{"formula": "MgO", "sg": "Fm-3m", "case": "Hg on Mg's site, charge +1, spin 1/2, about D4h symmetry, nucleus: Mg with 6 O at 2.05 to 2.10 Å, 4.26 Å from the atom with the most spin, mean of 4 alike", "xc": "HSE06", "remark": "the isotropic part lacks core polarization", "isotropic HFCC of magnesium-25 [MHz]": -0.77, "²⁵Mg axial hyperfine parameter b (A∥ = a + 2b) [MHz]": -0.47}